DFT results

| Formula | Case | Theory | Remark | Site-projected moment of Sn (Hirshfeld scheme) [Bohr magnetons] | Total spin magnetic moment [Bohr magnetons] |
|---|---|---|---|---|---|
| one Sn atom on a substrate-free 1T-TiS2 single layer with an isolated S vacancy in the upper atomic plane of S | at the preferred binding site | r2SCAN+rVV10 | the spin state depends on the k-mesh | 0.00 | 3.91 |